Computed values

At the revTPSS level, a sheet of AlTe shows an ionization potential of 5.16 eV.
At the DFT (PBEsol) level, the neutral point defect v_V (site 4 of 5) in Fe1 V11 [C2/m] (supercell of 24 atoms) shows a density of states within about 0.4 eV of the Fermi level of 1.379 states/eV per atom.
At the r2SCAN meta-GGA level, Sn substituting for Pt in PtCu3 [Pm-3m] (1 in 8) shows a substitution energy of 0.40 eV.
At the MACE-MPA-0 (machine-learned potential) level, a neutral Mg vacancy in MgRhNiIn [F-43m] (32-atom cell, from the pure elements) shows a defect formation energy of 2.37 eV.